{"formula": "threefold-coordinated Si with two O and one Si neighbours and an unpaired dangling bond, near the SiO2/Si(111) interface", "case": "1.4 Å into the amorphous SiO2 from interface 1", "xc": "HSE06", "remark": "one site in one model; this method missed its lab check", "transition level above valence band of Si (+1/0) [eV]": 0.64}